compound  space group  case  functional  remark  interaction energy of the pair (negative for attraction) [eV]
Pt6Te7I  Cm  close pair  r2SCAN meta-GGA  doubtful: the reference from which the result counts may be unsound  -0.110